Simulation summary

Within RPBE ΔSCF on r2SCAN+rVV10 geometries, a surface Cu atom (bonded to H and 8 Cu, and to Si of the adsorbate; 0.1 Å above the adsorbate-free surface's top heavy atom; Cu-Cu 2.47 to 2.68 Å, Cu-adsorbate Si 2.38 Å; one of 2 alike) beside reacted SiH4 (split into SiH2 (on Cu) and 2 × H (on Cu)) on uncovered (100) face of copper (surface coverage 0.99 nm⁻²) (remark: its lab check passed, but had no case like this; other products may be lower) is found to have an EB(Cu 2p3/2) (EF = 0, calibrated to one experimental line) of 933.06 eV and a ΔEB(Cu 2p3/2) relative to the substrate line of 0.25 eV.